Computed values

| Compound | Space group | Case | Method | Transition level above valence band (+2/+1) [eV] | Transition level below conduction band (+2/+1) [eV] |
|---|---|---|---|---|---|
| monoclinic HfO2 | P21/c | interstitial Ta, net spin 1 μB at charge +2 and 0 μB at charge +1 | DD-r2SCAN | 4.69 | 1.89 |